Simulation summary

[r²SCAN] Cs₃Pb₂P₇O₂₁ (space group P1̄): electron band mass = 3.40 m_0